Formula, Space group, Functional, Result
rhombohedral Li3Mn4O7, "R3, No. 146", r²SCAN, E_f -2.12 eV per atom
monoclinic OsBi4Br2, "C2/m, No. 12", HSE06, calculated smallest direct gap 1.05 eV
orthorhombic YPtSi, "Pnma, No. 62", r²SCAN, average volume per atom 18.6 Å^3/atom
monoclinic TlAgHg3S4, "C2, No. 5", r2SCAN+rVV10, E_f -0.18 eV per atom